- the gas-phase dissociative electron attachment e⁻ + Al(CF3)3 → Al(CF3)2⁻ + CF3: r2SCAN-D4//ωB97X-D3(BJ) (remark: not checked against measurements) Eth (thermochemical, 0 K) 0.51 eV
- interstitial H near the interface of amorphous HfO2 on amorphous In2O3, 5.4 Å into the amorphous HfO2 from interface 2, bonded to 1 O at charge +1, bonded to 2 Hf at charge -1: HSE06 (remark: one site in one model; shallow levels aren't counted) Fermi-level-independent charge state in the band gap of amorphous In2O3 1 e